Ti3Se4 (C2/m); r²SCAN; crystal density: 5.41 g/cm3; formation energy ΔE_cp relative to the most competing phases: 11 meV atom⁻¹; crystal binding energy relative to isolated atoms: 4.81 eV atom⁻¹; DOS at the Fermi level: 0.41 per eV per atom
orthorhombic Al₈SiO₁₄ (Pmc2₁); r²SCAN; crystal density: 2.99 g/cm3; formation energy ΔE_cp relative to the most competing phases: 104 meV atom⁻¹; crystal binding energy relative to isolated atoms: 6.35 eV atom⁻¹
tetragonal Fe₄Al₃ (I4/mmm); r²SCAN; crystal density: 5.67 g/cm3; formation energy ΔE_cp relative to the most competing phases: 38 meV atom⁻¹; crystal binding energy relative to isolated atoms: 4.40 eV atom⁻¹; DOS at the Fermi level: 0.33 per eV per atom
Y2MgIr2 (P4/mbm); r²SCAN; crystal density: 9.20 g/cm3; formation energy ΔE_cp relative to the most competing phases: 120 meV atom⁻¹; crystal binding energy relative to isolated atoms: 5.52 eV atom⁻¹; DOS at the Fermi level: 0.58 per eV per atom
tetragonal MnFeAl (P4/nmm); r²SCAN; crystal density: 5.70 g/cm3; formation energy ΔE_cp relative to the most competing phases: 45 meV atom⁻¹; crystal binding energy relative to isolated atoms: 4.02 eV atom⁻¹; DOS at the Fermi level: 0.51 per eV per atom
kesterite Ag₂ZnSiS₄; r²SCAN; crystal density: 4.37 g/cm3; formation energy ΔE_cp relative to the most competing phases: -16 meV atom⁻¹; crystal binding energy relative to isolated atoms: 3.58 eV atom⁻¹ [observed: Ag2ZnSiS4 (monoclinic, Pc): density 4.366 g/cm³ (calculated from X-ray cell)]
cubic CoGe (Pm-3m); r²SCAN; crystal density: 8.98 g/cm3; formation energy ΔE_cp relative to the most competing phases: 217 meV atom⁻¹; crystal binding energy relative to isolated atoms: 4.19 eV atom⁻¹; DOS at the Fermi level: 0.25 per eV per atom [observed: CoGe (Ni3Sn4 type, C2/m): density 8.24 g/cm³ (pycnometric)]
ScIn3S6 (R-3); r2SCAN+rVV10; crystal density: 4.44 g/cm3; crystal binding energy relative to isolated atoms: 4.17 eV atom⁻¹